First-principles data

## alpha-GeSe (Pnma, orthorhombic), F_{Se}, Δμ_i = 0 for all elements, relative to the elemental phases
HSE06 results
remark: not checked against measurements
formation energy with Fermi level in mid gap: -1.47 eV
most stable charge with Fermi level in mid gap: 1 e
formation energy with Fermi level at valence band top (charge +1): -2.14 eV
formation energy with Fermi level at valence band top (charge -1): -0.35 eV